Within vdW-DF-cx, the K-Ca-Bi compound KCaBi (P4/nmm) is found to have a density of 4.00 g/cm³ and an energy above competing phases of -43 meV/atom.